Within RPBE//rev-vdW-DF2, Co(PF3)* dissociation to Co* + PF3* over Si-terminated CoSi2(111) (remark: the barrier may be too low, as DFT didn't follow the whole path) is found to have a transition-state energy relative to the adsorbed reactant of 1.74 eV.
the gas-phase dissociation IrCp(C2H4)2⁻ → IrCp(C2H4)⁻ + C2H4 was studied in ωB97M-V//ωB97X-D3(BJ) (remark: not checked against measurements; the ion is at best metastable), where its energy of dissociation at 0 K equals 0.61 eV.